Simulation summary

Ga₄Zn₂Ag₅ (110) surface in C2/m, 9.0 Å film
functional: LDA
work function Φ: 4.32 eV

Al₅Ti₂ (100) surface in C2/m, 17.0 Å film
functional: r²SCAN-L
work function Φ: 3.68 eV

Bi₂In₈Au (001) surface in C2/m, 14.5 Å film
functional: PBEsol
work function Φ: 4.04 eV

NiHf₂C (110) surface in Cmcm, 6.5 Å film
functional: PBEsol
work function Φ: 3.35 eV

rutile-type chromium dioxide (100) surface, 6.6 Å film
functional: vdW-DF-cx
work function Φ: 6.02 eV

NbWS3Se in P21/m, sheet, 2 layers
functional: HSE06+D3(BJ)
work function Φ: 5.82 eV

VIr5 in Cmmm, (100) surface, 5.7 Å film
functional: PBEsol
work function Φ: 5.24 eV

CuPt₂Co₄ (11-20) surface in R-3m, 5.2 Å film
functional: r2SCAN
work function Φ: 4.64 eV

W₄B₃ (110) surface in C2/m, 11.8 Å film
functional: MS0
work function Φ: 3.92 eV

TlHg (110) surface in Pm-3m, 10.6 Å film
functional: vdW-DF
work function Φ: 3.11 eV

Nb₂CuSe₆ in C2/m, two-dimensional (2D) nanosheet, 1 layer
functional: r²SCAN+D3(BJ)
work function Φ: 5.21 eV

Co2Ni in I4/mmm, (100) surface, 6.1 Å film
functional: r2SCAN
work function Φ: 4.49 eV

Sn₂Ag₂Mg₂Sr (10-10) surface in R-3m, 4.1 Å film
functional: LDA
work function Φ: 3.39 eV

L12 PdCo₃ (111) surface, 6.2 Å film
functional: v2-sregTM
work function Φ: 5.04 eV

Sn₄Ru (110) surface in Ccce, 5.5 Å film
functional: PBEsol
work function Φ: 4.47 eV

Ti₃Sc (001) surface in Pmmn, 20.9 Å film
functional: GAM
work function Φ: 3.28 eV

ZnAg₃Y₄ (110) surface in P4/mmm, 5.0 Å film
functional: PBEsol
work function Φ: 3.33 eV

MoTaAs₂ (10-10) surface in P-3m1, 8.6 Å film
functional: MS-PBEl
work function Φ: 4.49 eV

CuNiYLa (010) surface in Amm2, 3.8 Å film
functional: PBEsol
work function Φ: 2.72 eV

Ni₅GeAs₂ (001) surface in Immm, 5.6 Å film
functional: PBEsol
work function Φ: 5.02 eV

tetragonal yttrium dicarbide (001) surface, 12.3 Å film
functional: MS0
work function Φ: 4.05 eV

Ru5Rh in R32, (10-10) surface, 4.0 Å film
functional: HISS
work function Φ: 4.06 eV

D019 SnTi₃ (10-11) surface in P6₃/mmc, 3.4 Å film
functional: LDA
work function Φ: 3.41 eV

Mo₆WTa₂, (100) slab, about 12 Å thick (on the ordered crystal's own axes), with Ti for the outermost Mo
functional: PBEsol
work function Φ: 3.70 eV

W₂Nb₅Ta (100) surface in I4/mmm, 9.1 Å film
functional: PBEsol
work function Φ: 4.62 eV

PdRh₂Ti₃ (101) surface in P4/mmm, 11.2 Å film
functional: HSE06
work function Φ: 3.79 eV

In₄Ni₄Ca₃, (001) slab, about 8 Å thick (on the ordered crystal's own axes), with Tl for the outermost In
functional: HISS
remark: doubtful: this k-mesh is coarse for a metal
work function Φ: 3.94 eV

MoW₂TaN₄ (11-20) surface in P-6m2, 4.3 Å film
functional: HSEsol+SOC
work function Φ: 4.18 eV

AlCu₂Ca, (11-20) slab, about 10 Å thick, with Sn for the outermost Al
functional: HSEsol
work function Φ: 4.04 eV

SnAu₃Ag (010) surface in C2/c, 14.8 Å film
functional: optB88-vdW
work function Φ: 4.77 eV

Ga₂AgSc₈ (110) surface in C2/m, 13.3 Å film
functional: HSE06
work function Φ: 3.28 eV

NpSeO₅, nitrogen atom occupying an oxygen lattice site (site 3 of 3) in a sheet, 10% N
functional: PBEsol
remark: doubtful
work function Φ: 5.94 eV